Computed values

V₇Ga in I4/mmm, no. 139
functional: r2SCAN
mean Bader atomic volume of vanadium: 13.1 Å³
mean Bader atomic volume of gallium: 17.8 Å³